Relaxed structures from a DFT study of these cases:
- an As vacancy with added F near the interface of Al2O3 on As-terminated GaAs(001)
- an As vacancy near the interface of Al2O3 on As-terminated GaAs(001)

They can include metastable forms and reference structures, such as a clean host or a free molecule. Learned potentials proposed many of the starting structures, and made any amorphous part.

A periodic cell (Al56As55FGa48H4O78, charge +2), relaxed in HSE06:
242
Lattice="11.3358 0 0 0 11.3358 0 -0.0883 -0.3394 31.3893" pbc="T T T"
As 9.622 3.471 0.025
As 1.095 6.5 0.247
As 3.631 3.512 0.265
As 7.578 7.354 0.295
As 0.87 0.409 0.377
H 0.032 5.452 0.521
As 10.347 10.044 0.555
As 4.866 10.17 0.744
As 6.566 0.59 0.918
Ga 8.59 5.306 1.365
Ga 11.167 2.537 1.604
Ga 5.39 2.687 1.742
Ga 2.71 5.279 1.667
Ga 0.04 8.079 1.777
Ga 5.909 8.188 1.857
Ga 2.759 11.032 1.875
Ga 8.579 10.951 2.068
As 7.079 3.996 2.972
As 4.235 6.755 3.017
As 1.315 3.868 3.132
As 9.843 6.696 3.096
As 1.438 9.493 3.226
As 4.126 1.181 3.267
As 9.938 1.181 3.274
As 7.142 9.553 3.437
Ga 8.405 2.593 4.542
Ga 5.644 5.341 4.458
Ga 11.266 5.311 4.531
Ga 2.868 8.085 4.586
Ga -0.002 10.984 4.598
Ga 5.599 11.053 4.635
Ga 2.706 2.558 4.656
Ga 8.549 8.057 4.689
As 7.041 1.142 5.997
As 9.841 3.947 6.004
As 4.216 3.973 5.968
As 1.386 6.704 5.972
As 7.014 6.7 6.011
As 4.202 9.58 6.011
As 9.929 9.57 6.029
As 1.361 1.072 6.051
Ga 5.605 2.543 7.39
Ga 11.249 2.498 7.405
Ga 2.794 5.337 7.417
Ga 8.432 5.326 7.435
Ga 0.012 8.149 7.401
Ga 5.632 8.172 7.401
Ga 2.79 10.995 7.439
Ga 8.466 11.017 7.383
As 4.21 1.113 8.824
As 9.856 1.087 8.847
As 1.353 3.909 8.821
As 4.199 6.778 8.835
As 9.878 6.765 8.808
As 7.045 9.6 8.813
As 7.012 3.92 8.853
As 1.376 9.569 8.853
Ga 2.769 2.502 10.239
Ga 8.436 2.511 10.243
Ga 11.257 5.326 10.212
Ga 5.603 5.36 10.234
Ga 8.473 8.185 10.212
Ga 5.635 11.033 10.215
Ga 11.273 10.98 10.237
Ga 2.795 8.178 10.264
As 1.353 1.061 11.645
As 1.342 6.728 11.642
As 7.062 6.76 11.646
As 4.207 9.641 11.647
As 7.053 1.087 11.678
As 4.176 3.965 11.657
As 9.811 3.965 11.671
As 9.837 9.586 11.689
Ga 11.21 2.471 12.973
Ga 5.631 2.555 13.006
Ga 11.255 8.122 13.035
Ga 5.677 8.234 12.97
Ga 2.715 5.328 13.09
Ga 8.401 5.365 13.145
Ga 2.789 11.028 13.093
Ga 8.464 11.033 13.132
As 4.219 1.208 14.436
As 1.288 3.798 14.432
As 4.213 6.893 14.396
As 1.333 9.527 14.433
As 9.909 1.118 14.522
As 6.965 9.603 14.545
As 7.015 3.885 14.594
As 9.893 6.724 14.609
Ga 5.148 5.054 15.605
Ga 8.797 8.571 15.758
Ga 5.598 -0.163 15.894
Ga 2.731 2.476 15.934
Ga 11.207 5.089 15.937
Ga 2.796 8.238 15.892
Ga 0.101 11.034 15.888
Ga 8.421 2.389 16.046
As 1.908 6.121 16.98
As 3.665 10.233 17.163
As 9.549 10.275 17.218
As 1.853 0.622 17.382
As 3.658 4.387 17.373
As 6.969 1.039 17.538
As 10.019 3.578 17.477
H 5.881 2.133 17.694
H 1.524 6.397 18.411
F 7.444 6.377 18.468
Al 8.74 5.094 18.719
Al 10.003 9.753 19.487
Al 4.204 10.246 19.544
O 9.711 5.923 19.907
O 10.913 8.233 19.968
O 5.309 0.278 20.108
O 5.01 8.835 20.101
O 8.337 10.04 20.13
O 7.592 4.624 20.16
Al 6.931 6.331 20.19
O 2.504 10.334 20.159
Al 7.228 0.081 20.338
O 2.712 1.922 20.299
O 2.337 7.449 20.27
Al 1.219 9.023 20.418
O 0.021 10.6 20.439
Al 1.441 0.535 20.463
O 8.21 1.63 20.513
O 5.411 3.161 20.473
O 5.221 6.133 20.54
Al 4.413 1.717 20.647
O 0.246 1.966 20.618
O 0.522 4.631 20.641
Al 4.104 7.55 20.705
Al 7.166 3.061 20.846
O 2.922 4.594 20.847
Al 1.728 5.887 20.885
Al 1.598 3.21 21.002
O 7.881 7.541 20.965
Al 9.713 7.394 21.091
Al 4.61 4.596 21.245
Al 10.213 4.787 21.169
Al 9.958 1.646 21.253
Al 7.864 9.183 21.857
O 9.599 3.306 21.966
O 9.633 8.93 22.149
O 7.234 10.902 22.137
O 1.071 9.011 22.182
O 1.733 0.607 22.327
O 9.968 6.068 22.349
O 4.376 1.645 22.411
Al 10.963 10.153 22.41
O 10.135 0.422 22.477
O 3.838 7.647 22.452
O 6.998 2.871 22.612
O 1.43 6.334 22.573
O 1.473 3.432 22.929
O 4.89 4.473 22.932
Al 2.151 7.918 23.03
O 4.06 10.18 22.987
Al 3.364 0.344 23.079
O 6.699 8.516 23.169
Al 4.957 8.794 23.271
Al 8.553 3.058 23.427
Al 5.452 2.534 23.515
Al 1.333 1.786 23.634
Al 7.55 0.202 23.771
Al 1.372 5.05 23.801
Al 9.604 5.931 24.07
O 8.659 1.547 24.227
O 11.25 10.372 24.198
O 6.043 0.9 24.387
O 8.519 4.501 24.368
O 2.727 1.112 24.537
O 8.779 7.409 24.468
Al 10.063 0.415 24.61
O 8.698 10.417 24.587
O -0.045 1.821 24.663
Al 4.653 5.024 24.661
O 2.829 5.564 24.657
O 2.093 8.483 24.682
O 11.169 5.348 24.751
Al 6.756 7.664 24.842
O 4.965 8.243 24.948
O 4.989 3.281 25.006
O 6.325 5.922 25.035
Al 9.136 8.89 25.375
Al 0.809 9.522 25.406
Al 3.514 8.994 25.821
Al 7.524 4.874 25.861
Al 5.633 0.347 26.035
O 4.268 10.59 25.963
Al 2.876 0.534 26.232
O 7.59 8.521 26.274
O 10.757 8.751 26.29
Al 2.81 6.006 26.449
O 1.936 10.334 26.417
O 10.319 0.502 26.531
Al 0.002 1.976 26.463
O 4.235 5.027 26.536
Al 10.89 5.116 26.601
O 9.02 5.617 26.582
O 1.736 1.869 26.847
Al 4.777 3.361 26.78
O 7.02 0.048 26.947
O 4.484 1.496 26.87
O 10.626 3.455 27.02
O 6.604 3.813 26.985
O 1.225 5.569 27.012
O 3.217 7.674 26.982
Al 7.729 8.402 28.001
Al 11.146 8.672 28.12
Al 10.352 0.29 28.305
O 3.792 3.145 28.445
Al 8.857 5.667 28.369
O 7.441 6.732 28.476
Al 1.763 2.359 28.596
O 10.589 5.545 28.585
O 9.429 8.596 28.616
Al 6.971 0.129 28.662
O 11.237 1.748 28.721
O 1.08 7.616 28.686
O 0.22 10.324 28.678
Al 4.475 1.389 28.778
Al 6.855 3.569 28.764
Al 2.995 7.711 28.776
O 8.519 4.044 28.884
Al 1.092 5.736 28.939
O 5.173 -0.243 29.01
O 6.268 1.929 29.004
O 8.824 -0.001 29.134
O 2.692 0.881 29.084
Al 10.564 3.513 29.067
O 2.956 5.897 29.095
O 1.075 3.886 29.169
O 7.13 9.527 29.233
O 4.87 7.793 29.302
O 5.703 4.856 29.421
O 2.97 9.427 29.391
Al 1.776 10.738 29.567
Al 3.947 4.486 29.653
Al 6.136 6.574 29.742
Al 4.784 9.545 29.751
Al 8.815 9.708 29.971
H 6.85 0.427 30.853

A periodic cell (Al56As55FGa48H4O78, charge +1, net moment 1 μB), relaxed in HSE06:
242
Lattice="11.3358 0 0 0 11.3358 0 -0.0883 -0.3394 31.3893" pbc="T T T"
As 9.622 3.47 0.02
As 1.099 6.503 0.246
As 3.623 3.511 0.259
As 7.565 7.346 0.294
As 0.865 0.409 0.373
H 0.037 5.452 0.521
As 10.341 10.042 0.549
As 4.864 10.168 0.739
As 6.565 0.59 0.91
Ga 8.588 5.301 1.367
Ga 11.167 2.541 1.604
Ga 5.386 2.688 1.738
Ga 2.709 5.279 1.67
Ga 0.041 8.075 1.778
Ga 5.906 8.186 1.862
Ga 2.757 11.031 1.873
Ga 8.58 10.951 2.068
As 7.08 3.99 2.972
As 4.238 6.75 3.021
As 1.32 3.864 3.135
As 9.844 6.692 3.094
As 1.441 9.491 3.225
As 4.129 1.178 3.264
As 9.943 1.179 3.273
As 7.146 9.551 3.436
Ga 8.411 2.59 4.548
Ga 5.651 5.339 4.466
Ga 11.271 5.31 4.536
Ga 2.872 8.083 4.592
Ga 0.004 10.982 4.604
Ga 5.605 11.052 4.64
Ga 2.713 2.555 4.661
Ga 8.555 8.055 4.693
As 7.051 1.138 6.001
As 9.85 3.944 6.005
As 4.227 3.967 5.971
As 1.395 6.699 5.976
As 7.027 6.695 6.015
As 4.213 9.575 6.013
As 9.939 9.563 6.032
As 1.371 1.067 6.054
Ga 5.619 2.541 7.403
Ga 11.26 2.496 7.412
Ga 2.808 5.333 7.426
Ga 8.447 5.322 7.45
Ga 0.022 8.143 7.413
Ga 5.647 8.169 7.41
Ga 2.803 10.988 7.45
Ga 8.479 11.011 7.394
As 4.228 1.104 8.828
As 9.871 1.083 8.849
As 1.368 3.903 8.823
As 4.22 6.771 8.836
As 9.892 6.76 8.82
As 7.062 9.594 8.82
As 7.03 3.914 8.864
As 1.393 9.559 8.86
Ga 2.784 2.493 10.246
Ga 11.279 5.321 10.228
Ga 8.489 8.182 10.237
Ga 5.659 11.033 10.233
Ga 11.287 10.973 10.245
Ga 8.451 2.498 10.264
Ga 5.63 5.364 10.251
Ga 2.82 8.168 10.276
As 1.375 1.048 11.648
As 1.369 6.724 11.648
As 7.085 1.065 11.703
As 4.198 3.953 11.651
As 9.832 3.956 11.675
As 7.08 6.761 11.667
As 4.234 9.633 11.653
As 9.858 9.592 11.699
Ga 5.656 2.549 13.008
Ga 11.228 2.455 12.982
Ga 11.265 8.115 13.043
Ga 5.723 8.268 13.011
Ga 2.738 5.308 13.092
Ga 2.819 11.019 13.103
Ga 8.457 5.382 13.168
Ga 8.484 10.995 13.199
As 4.254 1.195 14.449
As 1.319 3.772 14.433
As 4.243 6.878 14.381
As 1.364 9.519 14.434
As 9.943 1.11 14.55
As 7.045 3.873 14.578
As 9.906 6.783 14.593
As 7.049 9.543 14.612
Ga 5.192 5.051 15.596
Ga 11.178 5.104 15.845
Ga 2.809 8.194 15.88
Ga 0.115 10.985 15.92
Ga 5.668 11.144 15.868
Ga 2.764 2.458 15.953
Ga 8.468 2.417 16.068
Ga 8.568 8.23 16.144
As 1.907 6.088 16.946
As 3.721 10.196 17.134
As 9.551 10.232 17.165
As 1.902 0.58 17.408
As 3.684 4.385 17.361
As 6.999 1.036 17.546
As 9.934 3.772 17.451
H 5.89 2.115 17.703
H 1.515 6.361 18.376
F 7.081 6.375 18.647
Al 8.603 5.294 18.716
Al 10.049 9.847 19.428
Al 4.269 10.22 19.49
O 9.699 6.148 19.756
Al 6.405 7.303 19.976
O 10.906 8.333 19.979
O 5.098 8.632 19.964
O 5.33 0.242 20.114
O 8.151 4.366 20.224
O 2.224 7.453 20.246
O 8.421 10.12 20.156
O 2.607 10.263 20.179
Al 7.288 0.115 20.333
O 2.739 1.968 20.285
Al 1.497 0.558 20.43
O 5.475 3.217 20.447
Al 1.199 9.063 20.415
O 0.095 10.645 20.425
O 5.109 6.211 20.541
O 8.263 1.603 20.568
Al 4.453 1.749 20.603
O 0.265 1.954 20.604
O 0.348 4.627 20.638
Al 3.917 7.529 20.725
O 2.836 4.653 20.816
Al 1.548 5.886 20.836
Al 7.243 3.053 20.854
O 7.777 7.754 20.895
Al 1.527 3.248 20.968
Al 9.888 4.771 20.974
Al 9.638 7.449 21
Al 4.571 4.636 21.192
Al 9.995 1.663 21.3
Al 7.911 9.263 21.939
O 9.69 3.268 22.078
O 9.776 6.064 22.225
O 9.645 8.921 22.192
O 1.08 9.04 22.187
O 7.236 10.935 22.155
O 1.779 0.611 22.297
O 4.409 1.681 22.369
Al 10.976 10.145 22.414
O 10.168 0.413 22.507
O 1.346 6.352 22.544
O 3.772 7.729 22.451
O 7.014 2.887 22.622
O 1.475 3.433 22.904
O 4.843 4.494 22.892
O 4.163 10.244 22.93
Al 3.408 0.378 23.045
Al 2.083 7.903 23.05
O 6.684 8.54 23.199
Al 4.942 8.818 23.304
Al 8.577 3.056 23.442
Al 5.455 2.581 23.482
Al 1.346 1.786 23.595
Al 1.314 5.045 23.746
Al 7.535 0.231 23.793
Al 9.546 5.929 23.954
O 11.247 10.358 24.208
O 8.66 1.546 24.257
O 6.028 0.933 24.389
O 8.489 4.507 24.378
O 2.743 1.119 24.511
O 8.754 7.394 24.473
Al 10.07 0.412 24.573
O -0.024 1.808 24.642
Al 4.607 5.038 24.625
O 2.771 5.592 24.612
O 8.684 10.41 24.573
O 11.108 5.359 24.687
O 2.068 8.485 24.693
Al 6.74 7.663 24.848
O 4.964 3.304 24.978
O 6.288 5.93 25.031
O 4.929 8.238 24.961
Al 9.121 8.883 25.365
Al 0.791 9.524 25.424
Al 3.485 9.006 25.837
Al 7.498 4.887 25.853
O 4.26 10.596 25.943
Al 5.617 0.363 26.023
Al 2.869 0.543 26.205
O 7.576 8.522 26.277
O 10.736 8.751 26.298
Al -0.006 1.979 26.431
Al 2.751 6.024 26.406
O 1.939 10.333 26.418
O 10.319 0.504 26.516
O 4.166 5.031 26.499
Al 10.833 5.12 26.537
O 8.989 5.616 26.605
O 1.725 1.867 26.831
Al 4.743 3.377 26.753
O 7 0.055 26.937
O 4.465 1.507 26.854
O 10.617 3.459 26.989
O 6.562 3.83 26.977
O 1.16 5.6 26.977
O 3.18 7.676 26.981
Al 7.716 8.399 28.004
Al 11.122 8.675 28.124
Al 10.339 0.301 28.288
O 3.774 3.15 28.428
Al 8.833 5.655 28.385
O 7.422 6.734 28.486
Al 1.744 2.357 28.577
O 10.56 5.519 28.62
O 9.411 8.596 28.624
Al 6.951 0.129 28.653
O 11.222 1.759 28.713
O 1.052 7.616 28.688
O 0.204 10.33 28.67
Al 4.457 1.393 28.762
Al 6.819 3.571 28.751
Al 2.97 7.706 28.774
O 8.483 4.031 28.884
Al 1.06 5.736 28.914
O 5.15 -0.244 28.995
O 6.244 1.927 28.996
O 8.811 0.005 29.118
O 2.675 0.886 29.076
Al 10.557 3.527 29.057
O 1.071 3.889 29.145
O 2.924 5.896 29.079
O 7.115 9.534 29.227
O 4.846 7.792 29.301
O 5.672 4.861 29.413
O 2.949 9.426 29.384
Al 3.915 4.488 29.64
Al 1.759 10.743 29.561
Al 6.113 6.574 29.746
Al 4.763 9.547 29.745
Al 8.802 9.72 29.968
H 6.851 0.422 30.844

A periodic cell (Al56As55FGa48H4O78, charge +1, net moment 1 μB), relaxed in HSE06:
242
Lattice="11.3358 0 0 0 11.3358 0 -0.0883 -0.3394 31.3893" pbc="T T T"
As 9.627 3.474 0.023
As 1.101 6.504 0.244
As 3.638 3.518 0.258
As 7.577 7.349 0.294
As 0.873 0.406 0.375
H 0.037 5.454 0.513
As 10.346 10.041 0.55
As 4.869 10.166 0.742
As 6.569 0.588 0.916
Ga 8.591 5.302 1.371
Ga 11.17 2.535 1.606
Ga 5.392 2.686 1.743
Ga 2.713 5.278 1.67
Ga 0.044 8.075 1.78
Ga 5.912 8.183 1.861
Ga 2.763 11.028 1.877
Ga 8.584 10.946 2.07
As 7.085 3.988 2.977
As 4.242 6.748 3.022
As 1.323 3.862 3.134
As 9.85 6.689 3.098
As 1.445 9.487 3.228
As 4.133 1.175 3.267
As 9.945 1.175 3.276
As 7.148 9.546 3.439
Ga 5.653 5.335 4.47
Ga 11.274 5.304 4.54
Ga 8.413 2.585 4.554
Ga 2.875 8.078 4.596
Ga 0.006 10.977 4.607
Ga 5.607 11.047 4.644
Ga 2.715 2.551 4.663
Ga 8.557 8.05 4.696
As 7.052 1.132 6.006
As 9.853 3.937 6.011
As 4.228 3.962 5.974
As 1.397 6.694 5.981
As 7.029 6.69 6.018
As 4.214 9.57 6.018
As 9.94 9.558 6.036
As 1.373 1.062 6.057
Ga 5.618 2.534 7.407
Ga 11.262 2.486 7.42
Ga 2.81 5.327 7.432
Ga 0.022 8.137 7.419
Ga 5.649 8.162 7.415
Ga 8.478 11.003 7.4
Ga 8.447 5.315 7.454
Ga 2.801 10.983 7.455
As 4.226 1.099 8.834
As 1.371 3.894 8.83
As 4.223 6.763 8.842
As 9.892 6.752 8.824
As 7.062 9.585 8.828
As 9.872 1.071 8.857
As 7.028 3.907 8.867
As 1.392 9.553 8.865
Ga 11.279 5.312 10.233
Ga 8.487 8.169 10.244
Ga 5.655 11.025 10.237
Ga 2.785 2.487 10.258
Ga 8.449 2.489 10.266
Ga 5.629 5.354 10.261
Ga 2.82 8.161 10.278
Ga 11.283 10.959 10.259
As 1.372 6.714 11.648
As 1.37 1.041 11.656
As 7.081 1.059 11.703
As 4.2 3.945 11.668
As 9.829 3.946 11.678
As 7.08 6.747 11.68
As 4.231 9.624 11.658
As 9.855 9.569 11.713
Ga 11.221 2.447 12.989
Ga 5.659 2.536 13.024
Ga 5.716 8.254 13.017
Ga 2.736 5.308 13.104
Ga 11.267 8.087 13.056
Ga 2.813 11.008 13.109
Ga 8.461 5.365 13.181
Ga 8.467 10.977 13.195
As 1.312 3.769 14.44
As 4.235 6.875 14.398
As 1.356 9.506 14.436
As 9.931 1.087 14.541
As 4.248 1.185 14.452
As 7.048 3.865 14.604
As 9.908 6.753 14.619
As 7.034 9.535 14.614
Ga 5.19 5.051 15.614
Ga 2.757 2.452 15.947
Ga 11.196 5.087 15.89
Ga 2.808 8.209 15.898
Ga 0.103 10.975 15.915
Ga 5.628 11.111 15.881
Ga 8.451 2.361 16.07
Ga 8.552 8.225 16.141
As 1.913 6.09 16.972
As 3.682 10.207 17.165
As 9.557 10.207 17.179
As 1.869 0.596 17.387
As 3.68 4.371 17.37
As 6.986 0.992 17.546
As 10.014 3.608 17.491
H 5.9 2.088 17.716
H 1.531 6.363 18.407
F 7.326 6.361 18.503
Al 8.717 5.18 18.653
Al 10.007 9.789 19.445
Al 4.204 10.253 19.541
O 9.692 5.984 19.861
O 10.918 8.266 19.975
O 5.296 0.294 20.097
O 5.007 8.859 20.146
O 8.345 10.052 20.132
O 7.625 4.646 20.206
Al 6.923 6.333 20.23
O 2.506 10.353 20.163
Al 7.231 0.098 20.285
O 2.703 1.953 20.294
O 2.333 7.473 20.27
Al 1.437 0.558 20.431
Al 1.216 9.049 20.414
O 0.018 10.627 20.444
O 8.208 1.648 20.506
O 5.406 3.18 20.466
Al 4.405 1.733 20.628
O 0.237 1.985 20.604
O 0.489 4.656 20.627
O 5.208 6.144 20.565
Al 4.095 7.561 20.712
Al 7.164 3.077 20.838
O 2.895 4.619 20.837
Al 1.697 5.913 20.863
Al 1.574 3.236 20.981
O 7.867 7.562 20.979
Al 10.157 4.808 21.106
Al 9.704 7.429 21.071
Al 9.95 1.663 21.238
Al 4.585 4.604 21.235
Al 7.86 9.213 21.841
O 9.595 3.322 21.956
O 7.222 10.927 22.115
O 9.626 8.949 22.159
O 1.07 9.036 22.18
O 1.723 0.627 22.311
O 9.944 6.078 22.313
O 4.37 1.652 22.397
Al 10.957 10.175 22.387
O 10.128 0.449 22.478
O 3.829 7.656 22.46
O 6.988 2.883 22.607
O 1.413 6.356 22.559
O 1.462 3.451 22.914
O 4.865 4.471 22.924
Al 2.142 7.935 23.021
O 4.028 10.187 23.024
Al 3.348 0.36 23.062
O 6.694 8.545 23.172
Al 4.95 8.809 23.263
Al 8.547 3.074 23.409
Al 5.441 2.546 23.501
Al 1.325 1.805 23.612
Al 7.54 0.222 23.747
Al 1.356 5.067 23.776
Al 9.596 5.944 24.032
O 8.646 1.567 24.221
O 11.241 10.39 24.184
O 6.034 0.91 24.379
O 8.513 4.517 24.355
O 2.718 1.133 24.525
O 8.773 7.415 24.461
Al 10.055 0.434 24.579
O -0.051 1.84 24.647
Al 4.639 5.032 24.647
O 2.813 5.571 24.644
O 8.687 10.437 24.575
O 11.155 5.364 24.733
O 2.078 8.485 24.68
Al 6.748 7.679 24.832
O 4.958 8.255 24.944
O 4.99 3.292 24.999
O 6.315 5.934 25.023
Al 9.129 8.907 25.352
Al 0.799 9.537 25.388
Al 7.518 4.889 25.846
Al 3.506 9.006 25.806
Al 5.627 0.357 26.025
O 4.26 10.601 25.97
Al 2.869 0.547 26.215
O 7.588 8.534 26.264
O 10.748 8.767 26.277
Al -0.004 1.99 26.439
Al 2.796 6.021 26.43
O 1.924 10.349 26.401
O 10.314 0.522 26.52
O 4.22 5.038 26.523
Al 10.876 5.128 26.581
O 9.012 5.622 26.582
O 1.727 1.879 26.84
Al 4.772 3.374 26.77
O 7.009 0.058 26.944
O 4.479 1.509 26.861
O 10.626 3.466 27.012
O 6.598 3.832 26.978
O 1.21 5.586 27
O 3.208 7.686 26.972
Al 7.73 8.415 27.99
Al 11.143 8.688 28.103
Al 10.349 0.307 28.292
O 3.793 3.158 28.436
Al 8.851 5.674 28.366
O 7.44 6.747 28.472
Al 1.749 2.364 28.587
O 10.582 5.55 28.588
O 9.428 8.609 28.607
Al 6.965 0.14 28.659
O 11.232 1.761 28.726
O 1.073 7.629 28.677
O 0.216 10.339 28.667
Al 4.47 1.402 28.768
Al 6.848 3.581 28.755
Al 2.99 7.721 28.764
O 8.512 4.052 28.884
Al 1.085 5.747 28.926
O 5.168 -0.23 29.012
O 6.264 1.94 28.997
O 8.823 0.012 29.125
O 2.685 0.893 29.076
Al 10.563 3.527 29.064
O 2.949 5.909 29.087
O 1.075 3.898 29.159
O 7.131 9.539 29.225
O 4.866 7.803 29.295
O 5.697 4.87 29.412
O 2.966 9.437 29.382
Al 3.941 4.498 29.645
Al 1.771 10.749 29.56
Al 6.134 6.587 29.737
Al 4.778 9.555 29.746
Al 8.818 9.721 29.961
H 6.859 0.421 30.851

A periodic cell (Al56As55FGa48H4O78), relaxed in HSE06:
242
Lattice="11.3358 0 0 0 11.3358 0 -0.0883 -0.3394 31.3893" pbc="T T T"
As 9.633 3.47 0.036
As 3.642 3.518 0.265
As 1.122 6.507 0.257
As 7.572 7.333 0.291
As 0.874 0.391 0.383
H 0.06 5.455 0.53
As 10.345 10.026 0.549
As 4.878 10.149 0.749
As 6.577 0.576 0.921
Ga 8.605 5.295 1.379
Ga 11.186 2.529 1.609
Ga 5.406 2.683 1.741
Ga 2.728 5.275 1.683
Ga 0.061 8.069 1.792
Ga 5.929 8.174 1.873
Ga 2.777 11.019 1.881
Ga 8.6 10.939 2.078
As 7.108 3.975 2.986
As 4.269 6.735 3.039
As 1.347 3.849 3.146
As 9.872 6.679 3.109
As 1.469 9.478 3.238
As 4.157 1.165 3.271
As 9.972 1.163 3.284
As 7.175 9.533 3.451
Ga 5.687 5.322 4.486
Ga 8.446 2.576 4.564
Ga 11.305 5.296 4.551
Ga 2.907 8.072 4.608
Ga 0.04 10.97 4.62
Ga 2.749 2.543 4.675
Ga 8.592 8.04 4.712
Ga 5.639 11.04 4.654
As 7.094 1.117 6.017
As 4.272 3.944 5.99
As 9.893 3.923 6.023
As 1.438 6.679 5.991
As 7.075 6.67 6.034
As 9.985 9.544 6.049
As 4.257 9.557 6.03
As 1.418 1.047 6.07
Ga 5.669 2.521 7.429
Ga 11.312 2.476 7.432
Ga 2.86 5.316 7.445
Ga 0.074 8.126 7.436
Ga 5.704 8.152 7.427
Ga 8.528 10.992 7.415
Ga 8.496 5.297 7.48
Ga 2.853 10.971 7.475
As 1.429 3.877 8.838
As 4.291 6.742 8.849
As 9.947 6.741 8.84
As 7.12 9.571 8.842
As 4.289 1.077 8.855
As 9.931 1.055 8.868
As 7.092 3.874 8.896
As 1.455 9.533 8.885
Ga 0.006 5.299 10.242
Ga 2.848 2.472 10.272
Ga 8.517 2.451 10.308
Ga 5.7 5.338 10.281
Ga 2.91 8.147 10.293
Ga 8.55 8.164 10.27
Ga 0.009 10.946 10.276
Ga 5.728 11.01 10.27
As 1.462 6.693 11.637
As 1.444 1.019 11.666
As 4.277 3.918 11.676
As 9.9 3.933 11.688
As 7.148 6.738 11.697
As 4.323 9.599 11.689
As 9.921 9.568 11.735
As 7.173 0.999 11.761
Ga 11.29 2.427 12.994
Ga 5.747 2.513 13.036
Ga 0.04 8.087 13.028
Ga 2.815 5.288 13.108
Ga 5.823 8.249 13.081
Ga 2.901 10.994 13.126
Ga 8.546 5.371 13.198
Ga 8.543 10.907 13.319
As 1.419 3.724 14.425
As 4.302 6.861 14.403
As 1.433 9.502 14.438
As 4.369 1.135 14.465
As 10.001 1.117 14.58
As 7.124 3.864 14.599
As 10.064 6.748 14.568
As 7.18 9.381 14.773
Ga 5.262 5.034 15.616
Ga 2.871 2.425 15.937
Ga 11.287 5.024 15.86
Ga 2.878 8.197 15.91
Ga 0.189 10.997 15.912
Ga 5.75 11.051 15.914
Ga 8.556 2.45 16.134
Ga 8.867 8.03 16.356
As 1.995 6.061 16.954
As 9.641 10.207 17.142
As 3.752 10.194 17.174
As 1.955 0.603 17.371
As 3.761 4.347 17.366
As 7.058 1.016 17.549
As 9.932 3.88 17.556
H 5.954 2.092 17.699
Al 8.892 6.062 17.997
H 1.614 6.325 18.392
F 7.096 6.105 18.566
Al 10.006 9.853 19.434
Al 4.178 10.277 19.568
O 9.484 6.18 19.693
O 10.91 8.317 19.963
O 5.257 0.34 20.078
O 8.344 10.119 20.111
O 4.94 8.894 20.232
O 2.476 10.408 20.164
Al 7.208 0.145 20.266
O 2.64 2.02 20.312
Al 7.001 6.231 20.307
O 2.284 7.501 20.27
Al 1.401 0.604 20.45
Al 1.202 9.087 20.413
O 8.156 1.689 20.534
O 5.375 3.219 20.49
O -0.004 10.669 20.455
Al 4.351 1.771 20.623
O 0.174 1.997 20.579
O 0.275 4.72 20.595
O 5.212 6.132 20.593
Al 4.071 7.53 20.712
O 2.77 4.687 20.806
O 7.764 4.687 20.762
Al 1.524 5.959 20.823
Al 1.426 3.313 20.939
Al 9.765 4.831 20.89
O 7.782 7.644 20.946
Al 7.115 3.097 20.962
Al 9.633 7.49 21.006
Al 4.483 4.633 21.229
Al 9.903 1.696 21.267
Al 7.808 9.241 21.825
O 9.584 3.306 22.012
O 9.581 8.979 22.14
O 7.174 10.946 22.104
O 9.819 6.099 22.183
O 1.045 9.073 22.178
O 1.667 0.637 22.314
O 4.325 1.614 22.391
Al 10.918 10.192 22.375
O 10.084 0.462 22.495
O 1.32 6.394 22.54
O 3.784 7.627 22.466
O 6.926 2.79 22.7
O 1.395 3.468 22.881
O 4.759 4.442 22.918
Al 2.098 7.944 23.003
Al 3.283 0.344 23.055
O 3.923 10.152 23.084
O 6.649 8.568 23.182
Al 4.9 8.797 23.245
Al 8.518 3.061 23.43
Al 5.371 2.491 23.528
Al 1.286 1.834 23.595
Al 7.494 0.23 23.745
Al 1.277 5.082 23.72
Al 9.529 5.942 23.9
O 11.189 10.381 24.18
O 8.605 1.561 24.269
O 8.464 4.527 24.348
O 5.972 0.864 24.401
O 8.729 7.395 24.44
O 2.677 1.144 24.52
Al 10.013 0.43 24.565
O 11.254 1.837 24.643
Al 4.564 5.012 24.626
O 2.73 5.56 24.621
O 8.64 10.43 24.569
O 11.073 5.37 24.671
O 2.023 8.464 24.678
Al 6.695 7.674 24.817
O 4.91 8.245 24.936
O 4.924 3.276 25.003
O 6.253 5.928 25.014
Al 9.085 8.891 25.323
Al 0.75 9.526 25.373
Al 7.475 4.902 25.831
Al 3.46 8.99 25.784
Al 5.581 0.323 26.044
O 4.204 10.581 26.006
Al 2.82 0.537 26.205
O 7.552 8.513 26.256
O 10.701 8.759 26.27
Al -0.042 1.989 26.425
Al 2.717 6.02 26.394
O 1.86 10.352 26.388
O 10.278 0.525 26.527
O 4.136 5.027 26.506
Al 10.803 5.121 26.503
O 8.969 5.611 26.604
O 1.685 1.871 26.843
Al 4.718 3.372 26.764
O 4.44 1.497 26.867
O 6.964 0.028 26.963
O 10.598 3.471 27.002
O 6.546 3.843 26.971
O 1.121 5.607 26.973
O 3.155 7.676 26.961
Al 7.702 8.409 27.981
Al 11.106 8.691 28.087
Al 10.314 0.311 28.293
O 3.762 3.152 28.437
Al 8.815 5.655 28.382
O 7.411 6.744 28.482
Al 1.704 2.353 28.584
O 9.398 8.606 28.606
Al 6.931 0.13 28.673
O 11.191 1.768 28.74
Al 6.801 3.577 28.741
O 10.534 5.522 28.654
O 1.028 7.626 28.674
O 0.181 10.338 28.671
Al 4.435 1.395 28.764
Al 2.949 7.711 28.751
O 8.464 4.033 28.897
Al 1.035 5.743 28.897
O 5.134 -0.235 29.037
O 6.229 1.934 28.997
O 8.792 0.004 29.135
O 2.649 0.89 29.082
Al 10.537 3.543 29.061
O 1.055 3.897 29.149
O 2.9 5.902 29.069
O 7.102 9.525 29.23
O 4.829 7.79 29.299
O 5.656 4.871 29.408
O 2.934 9.426 29.383
Al 3.899 4.499 29.632
Al 1.74 10.74 29.555
Al 6.105 6.581 29.738
Al 4.745 9.541 29.748
Al 8.793 9.709 29.961
H 6.875 0.401 30.857
